transition-state theory on ωB97M-V//r2SCAN+rVV10 predicts that the reaction O-[C3H9Si]* + Ir(MeCp)(chd) → O-Ir(chd)* + [C3H9Si]MeCp (Ir(MeCp)(chd) = (1,3-cyclohexadiene)(methylcyclopentadienyl)iridium) at a full inhibitor layer of (dimethylamino)trimethylsilane (bound by SiMe3(NMe2) + H* → SiC3H9* + C2H7N; 2.8 per nm²), less one molecule per cell, on amorphous SiO₂ with 4.1 OH per 100 Å² of surface (1.45 nm² periodic slab, gas held at 10 Pa) (remark: not checked against measurements; from a constrained structure, not a true saddle; one patch of a glass that a learned potential made; the final products' energy is unknown; the slab has a lower form; with estimated vibrations) has a log10 of the net rate per site in s⁻¹, ignoring competing reactions (150 °C) of -34.3, a log10 of the net rate per site in s⁻¹, ignoring competing reactions (250 °C) of -28.1 and a log10 of the net rate per site in s⁻¹, ignoring competing reactions (350 °C) of -23.9. r2SCAN+rVV10 gives the reaction Ru(tmm)(CO)3 → Ru(CO)3* + tmm* (Ru(tmm)(CO)3 = tricarbonyl(trimethylenemethane)ruthenium) at a full inhibitor layer of butanoic acid (bound by nPrCOOH → C4H7O2* + ½ H2; 6.1 per nm²) on Cu(111) (clean surface) (in-plane cell area 1.48 nm²) (remark: not checked against measurements; a surface atom is drawn up, over an unknown barrier; from a constrained structure, not a true saddle; its electronic state is in doubt; the inhibitors move aside, over an unknown barrier) a transition-state energy (relative to the separated reactants) of 3.51 eV, an activation barrier (from the adsorbed state) of 3.91 eV and a shift of the transition-state energy by the inhibitor (inhibited less uninhibited surface, each at its best site) of 4.05 eV. transition-state theory on optB88-vdW//r2SCAN+rVV10 predicts that the reaction MoCl5 → MoCl4* + Cl* at a full inhibitor layer of trimethoxy(propyl)silane (bound by Si(nPr)(OMe)3 + H* → SiC5H13O2* + CH4O; 2.5 per nm²) on amorphous HfO2 with 6.7 OH per nm² (1.19 nm² cell, gas at 10 Pa) (remark: not checked against measurements; from a constrained structure, not a true saddle; one patch of a glass that a learned potential made; with estimated vibrations) has a Arrhenius activation energy of the reaction from the adsorbed state (400 °C) of 1.68 eV, a log10 of the rate constant of the reaction from the adsorbed state in s⁻¹ (400 °C) of -1.8 and a log10 of the reaction probability per collision (400 °C) of -13.3. r2SCAN+rVV10 predicts that the reaction RuO4 → RuO3* + O* at a full inhibitor layer of 1-octanethiol (bound by OctSH → C8H17S* + ½ H2; 5.6 per nm²), less one molecule per cell, on bare TiN(100) (1.78 nm² cell) (remark: not checked against measurements; the reference layer relaxed to a lower form) has a reaction energy (from the separated reactants to the adsorbed products) of -5.28 eV. r2SCAN+rVV10 gives the reaction Hf(NMe2)4 → Hf(NMe2)3* + NMe2* (Hf(NMe2)4 = tetrakis(dimethylamido)hafnium) at a full inhibitor layer of (tert-butyl)(dimethylamino)dimethylsilane (bound by SiMe2(tBu)(NMe2) → SiC8H20N* + ½ H2; 2.0 per nm²) on bare W(110) (1.48 nm² cell) (remark: the inhibitors move aside, over an unknown barrier) a Bader charge of the reacting W atom at the transition state of 0.21 e, a Bader charge of the reacting Hf atom at the transition state of 2.35 e and a Bader charge of the reacting N atom at the transition state of -1.15 e. HSE06-D3(BJ)//r2SCAN+rVV10 gives tetrakis(dimethylamido)hafnium adsorbed on a full inhibitor layer of (3-aminopropyl)triethoxysilane (bound by APTES → SiC9H22NO3* + H*; 1.7 per nm²), less one molecule per cell, on NH₂/NH-terminated amorphous Si₃N₄ (4.3 NH₂/nm², 4.3 NH/nm²) (in-plane cell area 1.16 nm²) (remark: not checked against measurements; one patch of a glass that a learned potential made; the slab has a lower form) a molecular adsorption energy (negative if bound) of -1.02 eV. r2SCAN+rVV10 predicts that the reaction MoF6 → MoF4* + F* + F* at a full inhibitor layer of butanal (bound by butanal → C4H7O* + ½ H2; 5.9 per nm²), less one molecule per cell, on Mo(110) (clean surface) (in-plane cell area 1.54 nm²) (remark: not checked against measurements; the inhibitors move aside, over an unknown barrier) has a reaction energy (from the separated reactants to the adsorbed products) of -3.16 eV. transition-state theory on rev-vdW-DF2//r2SCAN+rVV10 predicts that the reaction RuO4 → RuO3* + O* at a full inhibitor layer of 1-octanethiol (bound by OctSH → C8H17S* + ½ H2; 5.7 per nm²) on Ru(0001) (clean surface) (1.57 nm² periodic slab, gas held at 10 Pa) (remark: not checked against measurements; from a constrained structure, not a true saddle; the adsorbed precursor is ionized, so this holds only at about one per cell; the inhibitors move aside, over an unknown barrier; the rate leaves out the wait in a deeper state, so may be far too fast; the top may be a constrained point on the way into the layer; with estimated vibrations) has a Arrhenius activation energy of the reaction from the adsorbed state (250 °C) of 1.01 eV and a log10 of the rate constant of the reaction from the adsorbed state in s⁻¹ (250 °C) of 2.3. transition-state theory on optB88-vdW//r2SCAN+rVV10 gives the reaction O-H* + HfCl4 → O-HfCl3* + HCl at a full inhibitor layer of (dimethylamino)trimethylsilane (bound by SiMe3(NMe2) + H* → SiC3H9* + C2H7N; 3.4 per nm²), less one molecule per cell, on 2×1 reconstruction of Si(100) with one OH and one H coadsorbed on each dimer and OH at the same end of every dimer in a row (1.18 nm² periodic slab, gas held at 10 Pa) (remark: not checked against measurements; from a constrained structure, not a true saddle; with estimated vibrations) a Arrhenius activation energy of the reaction from the adsorbed state (250 °C) of 0.99 eV, a log10 of the rate constant of the reaction from the adsorbed state in s⁻¹ (250 °C) of 3.6 and a log10 of the reaction probability per collision (250 °C) of -4.3. transition-state theory on rev-vdW-DF2//r2SCAN+rVV10 gives HfCl4 adsorbed on a full inhibitor layer of aniline (bound by aniline → C6H6N* + H*; 2.7 per nm²) on clean amorphous Al₂O₃ (in-plane cell area 1.11 nm²) (remark: not checked against measurements; one patch of a glass that a learned potential made; with estimated vibrations) a Arrhenius activation energy of molecular desorption (250 °C) of 0.98 eV, a log10 of the rate constant of molecular desorption in s⁻¹ (150 °C) of 7.0, a log10 of the rate constant of molecular desorption in s⁻¹ (250 °C) of 9.2 and a log10 of the rate constant of molecular desorption in s⁻¹ (350 °C) of 10.7. transition-state theory on rev-vdW-DF2//r2SCAN+rVV10 predicts that the reaction HfCp(NMe2)3 → C11H22HfN3* + H* (by C-H scission; HfCp(NMe2)3 = (cyclopentadienyl)tris(dimethylamido)hafnium) on bare Pt(111) (1.07 nm² cell, gas at 10 Pa) (remark: this method missed its lab check on sticking probabilities; its electronic state is in doubt; with estimated vibrations) has a log10 of the net rate per site in s⁻¹, ignoring competing reactions (150 °C) of 4.1, a log10 of the net rate per site in s⁻¹, ignoring competing reactions (250 °C) of 4.1, a log10 of the net rate per site in s⁻¹, ignoring competing reactions (350 °C) of 4.0 and a log10 of the net rate per site in s⁻¹, ignoring competing reactions (450 °C) of 4.0. transition-state theory on r2SCAN+rVV10 predicts that the reaction hexyne → C6H10* (in which its C bonds to the surface's O; hexyne = 3-hexyne) on disordered RuO2 layer on Ru(0001), with 3.8 OH per nm² (a model of ruthenium's native oxide) (1.57 nm² cell, gas at 10 Pa) (remark: this method missed its lab check on sticking probabilities; one patch of a glass that a learned potential made; with estimated vibrations) has a log10 of the prefactor of the reaction from the adsorbed state in s⁻¹ (250 °C) of 14.0 and a log10 of the rate constant of the reaction from the adsorbed state in s⁻¹ (250 °C) of 2.5. optB88-vdW//r2SCAN+rVV10 gives the reaction O-H* + MoCl5 → O-MoCl4* + HCl at a full inhibitor layer of bis(dimethylamino)dimethylsilane (bound by SiMe2(NMe2)2 + H* → SiC4H12N* + C2H7N; 2.0 per nm²) on amorphous MoO₃ surface bearing 4.1 OH groups per square nanometer, a model of the native oxide on Mo metal (in-plane cell area 1.46 nm²) (remark: not checked against measurements; from a constrained structure, not a true saddle; its electronic state is in doubt; one patch of a glass that a learned potential made) a transition-state energy (relative to the separated reactants) of -0.40 eV and a shift of the transition-state energy by the inhibitor (inhibited less uninhibited surface, each at its best site) of 0.03 eV. transition-state theory on HSE06-D3(BJ)//r2SCAN+rVV10 gives the reaction MoO2Br* + H2 → MoHOBr(OH)* on a-Ta₂O₅ (4.7 OH/nm²) bearing O-MoO₂Br* from O-H* + MoO₂Br₂ → O-MoO₂Br* + HBr (1.27 nm² periodic slab, gas held at 10 Pa) (remark: not checked against measurements; one patch of a glass that a learned potential made; the precursor's own reaction is doubtful; the product can fall back, so it assumes a further step that takes 1 s; the reference surface relaxed to a lower form; the slab has a lower form; with estimated vibrations) a log10 of the net rate per site in s⁻¹, ignoring competing reactions (150 °C) of -16.4, a log10 of the net rate per site in s⁻¹, ignoring competing reactions (250 °C) of -15.5, a log10 of the net rate per site in s⁻¹, ignoring competing reactions (350 °C) of -14.9 and a log10 of the net rate per site in s⁻¹, ignoring competing reactions (450 °C) of -14.4.